Calculated properties

When Rh5Pd in P4/mmm is calculated with GGA-PBEsol, the density of states within about 0.2 eV of the Fermi energy is 1.439 states/eV per atom, the Drude plasma energy ħω_p averaged over directions is 7.910 eV, the unscreened plasma energy in the basal plane is 8.164 eV, the intraband plasma energy for polarisation parallel to the c axis is 7.377 eV, the (ρλ)_avg over directions is 4.021 10⁻¹⁶ Ω m² and the product of resistivity and electron mean free path in the ab plane is 3.740 10⁻¹⁶ Ω m².